Task: estimate the HSE06 hybrid DFT result for Cd2Al (P-62m).
Answer: minimum optical phonon frequency ω_min at the Γ point (imaginary modes negative) 20.95 cm-1